Computed values

Calculations on gaseous RhO3 (name: rhodium trioxide) with G0W0@ωB97X-D3(BJ)//ωB97X-D3(BJ) (remark: not checked against measurements; spin-contaminated) yield an ionisation energy of occupied level 7, counted from the highest, degenerate levels grouped of 13.7 eV, an ionisation energy of occupied level 8, counted from the highest, degenerate levels grouped of 14.5 eV, an ionisation energy of occupied level 9, counted from the highest, degenerate levels grouped of 15.5 eV, an ionisation energy of occupied level 10, counted from the highest, degenerate levels grouped of 15.9 eV, an ionisation energy of occupied level 11, counted from the highest, degenerate levels grouped of 16.1 eV and an ionisation energy of occupied level 12, counted from the highest, degenerate levels grouped of 16.4 eV. With G0W0@ωB97X-D3(BJ)//ωB97X-D3(BJ), we obtain for gaseous MoI2 (name: molybdenum diiodide) (remark: not checked against measurements) an ionisation energy of occupied level 7, counted from the highest, degenerate levels grouped of 10.5 eV, an ionisation energy of occupied level 8, counted from the highest, degenerate levels grouped of 10.7 eV, an ionisation energy of occupied level 9, counted from the highest, degenerate levels grouped of 10.8 eV, an ionisation energy of occupied level 10, counted from the highest, degenerate levels grouped of 11.0 eV, an ionisation energy of occupied level 11, counted from the highest, degenerate levels grouped of 11.0 eV and an ionisation energy of occupied level 12, counted from the highest, degenerate levels grouped of 11.3 eV. Calculations on gaseous GeF4(thf) (name: tetrafluoro(tetrahydrofuran)germanium) with G0W0@ωB97X-D3(BJ)//ωB97X-D3(BJ) yield an ionisation energy of occupied level 7, counted from the highest, degenerate levels grouped of 14.8 eV, an ionisation energy of occupied level 8, counted from the highest, degenerate levels grouped of 15.3 eV, an ionisation energy of occupied level 9, counted from the highest, degenerate levels grouped of 15.3 eV, an ionisation energy of occupied level 10, counted from the highest, degenerate levels grouped of 15.6 eV, an ionisation energy of occupied level 11, counted from the highest, degenerate levels grouped of 16.1 eV and an ionisation energy of occupied level 12, counted from the highest, degenerate levels grouped of 16.2 eV. With G0W0@ωB97X-D3(BJ)//ωB97X-D3(BJ), we obtain for gaseous V(NtBu)I3 (name: (tert-butylimido)triiodovanadium) (remark: not checked against measurements) an ionisation energy of occupied level 7, counted from the highest, degenerate levels grouped of 11.5 eV, an ionisation energy of occupied level 8, counted from the highest, degenerate levels grouped of 13.0 eV, an ionisation energy of occupied level 9, counted from the highest, degenerate levels grouped of 13.4 eV, an ionisation energy of occupied level 10, counted from the highest, degenerate levels grouped of 13.7 eV, an ionisation energy of occupied level 11, counted from the highest, degenerate levels grouped of 14.5 eV and an ionisation energy of occupied level 12, counted from the highest, degenerate levels grouped of 15.9 eV. Calculations on gaseous W(CO)2 (name: dicarbonyltungsten) with G0W0@ωB97X-D3(BJ)//ωB97X-D3(BJ) (remark: not checked against measurements) yield an ionisation energy of occupied level 7, counted from the highest, degenerate levels grouped of 14.3 eV, an ionisation energy of occupied level 8, counted from the highest, degenerate levels grouped of 14.6 eV, an ionisation energy of occupied level 9, counted from the highest, degenerate levels grouped of 15.4 eV, an ionisation energy of occupied level 10, counted from the highest, degenerate levels grouped of 17.6 eV, an ionisation energy of occupied level 11, counted from the highest, degenerate levels grouped of 18.3 eV and an ionisation energy of occupied level 12, counted from the highest, degenerate levels grouped of 33.1 eV. With G0W0@ωB97X-D3(BJ)//ωB97X-D3(BJ), we obtain for gaseous Fe(iPr-amd)2 (name: bis(N,N'-diisopropylacetamidinato)iron) (remark: not checked against measurements) an ionisation energy of occupied level 7, counted from the highest, degenerate levels grouped of 9.0 eV, an ionisation energy of occupied level 8, counted from the highest, degenerate levels grouped of 9.2 eV, an ionisation energy of occupied level 9, counted from the highest, degenerate levels grouped of 9.3 eV, an ionisation energy of occupied level 10, counted from the highest, degenerate levels grouped of 10.3 eV, an ionisation energy of occupied level 11, counted from the highest, degenerate levels grouped of 10.6 eV and an ionisation energy of occupied level 12, counted from the highest, degenerate levels grouped of 10.9 eV. Calculations on gaseous BHCl2 (name: dichloroborane) with G0W0@ωB97X-D3(BJ)//ωB97X-D3(BJ) (remark: not checked against measurements) yield an ionisation energy of occupied level 7, counted from the highest, degenerate levels grouped of 25.8 eV and an ionisation energy of occupied level 8, counted from the highest, degenerate levels grouped of 26.7 eV. With G0W0@ωB97X-D3(BJ)//ωB97X-D3(BJ), we obtain for gaseous SeH(OtBu) (name: (tert-butoxo)hydridoselenium) an ionisation energy of occupied level 7, counted from the highest, degenerate levels grouped of 13.7 eV, an ionisation energy of occupied level 8, counted from the highest, degenerate levels grouped of 14.4 eV, an ionisation energy of occupied level 9, counted from the highest, degenerate levels grouped of 15.7 eV, an ionisation energy of occupied level 10, counted from the highest, degenerate levels grouped of 16.2 eV and an ionisation energy of occupied level 11, counted from the highest, degenerate levels grouped of 18.3 eV. With G0W0@ωB97X-D3(BJ)//ωB97X-D3(BJ), we obtain for gaseous LaCl3(OH2) (name: aquatrichlorolanthanum) (remark: not checked against measurements) an ionisation energy of occupied level 7, counted from the highest, degenerate levels grouped of 21.3 eV, an ionisation energy of occupied level 8, counted from the highest, degenerate levels grouped of 23.0 eV, an ionisation energy of occupied level 9, counted from the highest, degenerate levels grouped of 23.6 eV, an ionisation energy of occupied level 10, counted from the highest, degenerate levels grouped of 26.9 eV, an ionisation energy of occupied level 11, counted from the highest, degenerate levels grouped of 27.1 eV and an ionisation energy of occupied level 12, counted from the highest, degenerate levels grouped of 35.0 eV. Calculations on gaseous SnH(OMe)2 (name: hydridodimethoxotin) with G0W0@ωB97X-D3(BJ)//ωB97X-D3(BJ) (remark: not checked against measurements) yield an ionisation energy of occupied level 7, counted from the highest, degenerate levels grouped of 12.9 eV, an ionisation energy of occupied level 8, counted from the highest, degenerate levels grouped of 13.4 eV, an ionisation energy of occupied level 9, counted from the highest, degenerate levels grouped of 14.8 eV, an ionisation energy of occupied level 10, counted from the highest, degenerate levels grouped of 15.1 eV, an ionisation energy of occupied level 11, counted from the highest, degenerate levels grouped of 15.4 eV and an ionisation energy of occupied level 12, counted from the highest, degenerate levels grouped of 15.5 eV. With G0W0@ωB97X-D3(BJ)//ωB97X-D3(BJ), we obtain for gaseous BMe2(NEtMe) (name: (ethylmethylamino)dimethylborane) an ionisation energy of occupied level 7, counted from the highest, degenerate levels grouped of 14.1 eV, an ionisation energy of occupied level 8, counted from the highest, degenerate levels grouped of 14.4 eV, an ionisation energy of occupied level 9, counted from the highest, degenerate levels grouped of 15.1 eV, an ionisation energy of occupied level 10, counted from the highest, degenerate levels grouped of 15.9 eV and an ionisation energy of occupied level 11, counted from the highest, degenerate levels grouped of 17.0 eV. With G0W0@ωB97X-D3(BJ)//ωB97X-D3(BJ), we obtain for gaseous RhBr (name: rhodium monobromide) (remark: not checked against measurements) an ionisation energy of occupied level 7, counted from the highest, degenerate levels grouped of 11.0 eV, an ionisation energy of occupied level 8, counted from the highest, degenerate levels grouped of 11.3 eV, an ionisation energy of occupied level 9, counted from the highest, degenerate levels grouped of 11.8 eV, an ionisation energy of occupied level 10, counted from the highest, degenerate levels grouped of 12.2 eV and an ionisation energy of occupied level 11, counted from the highest, degenerate levels grouped of 22.4 eV.